1. CCl2Ta2 (P-3m1): r²SCAN+rVV10 formation energy per atom -1.14 eV per atom
2. AlLiNi2O4 (Cmmm): PBE+U formation energy per atom -2.06 eV per atom